First-principles data

With a fit to the RPA's screening (on r2SCAN's bands), we obtain for NiBi₆Sr₅O₁₂Br₆ (Amm2) an inverse screening length of 1.27 Å⁻¹.